Calculated properties

At the r2SCAN level, the (110) surface of Al2 Ca1 Mg3 Na2 S8 (P1, no. 1) shows a surface energy of 0.5 J/m^2.

At the strained cells' levels (r²SCAN, without spin-orbit coupling) level, half-Heusler TaCoSn (temperature: 900, bands: hse06, carriers: holes, doping: 19) shows a valence-band deformation potential of 1.4 eV.

At the r²SCAN, quasi-harmonic to first order level, Bi1 Mg23 Sr6 (Fm-3m, no. 225) shows a mean linear thermal expansion coefficient at 300 K from r2SCAN of 20.2 ×10⁻⁶ K⁻¹, an average Grüneisen parameter at 300 K (r2SCAN) of 1.27 and a (∂P/∂T)_V at 300 K (r2SCAN) of 1.79 MPa/K.

According to r2SCAN, Si10 Ta2 W3 (C2/m, no. 12) has an E_compound − E_competing phases of 38 meV atom⁻¹ and an atomization energy per atom of 6.10 eV per atom.